Sn-O cleavage TS with OH⁻ in water, Sn(OH)<sub>3</sub>-OSn(OH)<sub>3</sub> cluster model of SnO<sub>2</sub>, 4 further explicit waters, etchant at 1 mol/L, hydrolysis; at this point: Sn-O breaks
functional: B3LYP-D4/C-PCM
magnitude of the unstable-mode frequency: 81 cm^-1

TS of the ligand exchange HfI<sub>4</sub>(g) + SiH(CH<sub>3</sub>)<sub>3</sub>(g) → HfHI<sub>3</sub>(g) + SiI(CH<sub>3</sub>)<sub>3</sub>(g), S = 0 pathway
functional: ωB97X-D3(BJ)
abs(ν<sub>imag</sub>): 91 cm^-1
r(Hf–Si) for the extra bond linking the two reactants: 3.22 Å
bond order (Mayer) of the additional Hf···Si bonding interaction between the reactants: 0.21
Σq_Hirshfeld (atoms of reactant 1): -0.05 e

activated complex of the bimolecular gas-phase abstraction in which Ti(CH<sub>3</sub>)Cl<sub>3</sub> and NH<sub>2</sub> react to form Ti(CH<sub>2</sub>)Cl<sub>3</sub> and NH<sub>3</sub>, via the spin-doublet route
functional: ωB97X-D3(BJ)
abs(ν<sub>imag</sub>): 1753 cm^-1
r(C–N) for the extra bond linking the two reactants: 2.56 Å
bond order (Mayer) of the additional C···N bonding interaction between the reactants: 0.14
Σq_Hirshfeld (atoms of reactant 1): -0.01 e
sum of atomic spin populations over the first reactant: 0.43